Calculated properties

We ran r2SCAN + Landauer transport on oxygen at a Σ7 (0001) twist boundary in hexagonal close-packed ruthenium (interstitial segregant, 2.26 atoms/nm² of boundary) (remark: this method missed its lab check on pure metals' clean boundaries; the solute changed the boundary's structure; may not be converged) and found that its excess specific resistance relative to the clean boundary is -0.028 fΩ m², its Sharvin-corrected specific resistance is 0.599 fΩ m², its R̄ is 50.2 % and its Landauer conductance divided by cross-sectional area is 0.8390 ×10¹⁵ S/m².
We ran PBEsol + Landauer transport on Ta at the Σ5 (310)[001] symmetric tilt grain boundary in fcc Cu (substituting for Cu, 2.47 solute atoms per nm²) (remark: the same calculation in r2SCAN missed its lab check on pure metals' clean boundaries; may not be converged) and found that its excess specific resistance relative to the clean boundary is 0.402 fΩ m², its Sharvin-corrected specific resistance is 0.553 fΩ m², its R̄ is 38.8 % and its Landauer conductance divided by cross-sectional area is 0.7022 ×10¹⁵ S/m².
When asymmetric Σ33 CSL boundary in bcc Mo with interstitial O, planes (-2 -13 5)/(-3 -3 2), misorientation 33.6° (site ranked 28 of 90 by stability with a machine-learned interatomic potential (1 = most stable), 0.72 solute atoms/nm²) is calculated with LAK + Landauer transport (remark: the same calculation in r2SCAN missed its lab check on pure metals' clean boundaries), the excess specific resistance relative to the clean boundary is 0.038 fΩ m², the Sharvin-corrected specific resistance is 0.925 fΩ m², the average reflection probability R for electrons incident from the (-2 -13 5) grain is 52.3 %, the average reflection probability R for electrons incident from the (-3 -3 2) grain is 51.8 % and the Landauer conductance divided by cross-sectional area is 0.5625 ×10¹⁵ S/m².
We ran r2SCAN + Landauer transport on Cl substituting for Ni at the Σ5 (310)[001] symmetric tilt grain boundary in CsCl-type NiAl (3.86 solute atoms per nm²) (remark: this method missed its lab check on pure metals' clean boundaries; the solute changed the boundary's structure) and found that its excess specific resistance relative to the clean boundary is 0.52 fΩ m², its Sharvin-corrected specific resistance is 1.09 fΩ m², its R̄ is 52.3 % and its Landauer conductance divided by cross-sectional area is 0.4778 ×10¹⁵ S/m².